First-principles data

When a Ga atom (bonded to 4 O; 3.80 Å from the defect) at interstitial H (charge -1; as H on metal; nearest metals Zn at 1.7 Å, Zn at 1.7 Å, Ga at 3.3 Å, Zn at 3.5 Å and In at 3.7 Å) in amorphous InGaZnO4 with a low mass density of 5.53 g cm⁻³ is calculated with HSE06 on r2SCAN geometries (remark: such values missed their lab check; a learned potential made the glass; usually not the lowest form at this charge), the ⁷¹Ga quadrupole coupling constant (C_Q) is -11.5 MHz.